Simulation summary

## methylated amorphous SiO2 (a model of SiOCH), with 2.8 Si-CH3 and 1.4 OH per nm², bis(ethylcyclopentadienyl)ruthenium adsorbed on a full inhibitor layer of butyl(dimethylamino)dimethylsilane (bound by SiMe2(nBu)(NMe2) + H* → SiC6H15* + C2H7N; 0.7 per nm²), 1.45 nm² cell, gas at 10 Pa
transition-state theory on r²SCAN+rVV10 results
remark: not checked against measurements; one patch of a glass that a learned potential made; the slab may have a lower form; with estimated vibrations
log10 of the equilibrium fractional coverage by the intact molecule at 250 °C, ignoring reactions: -8.5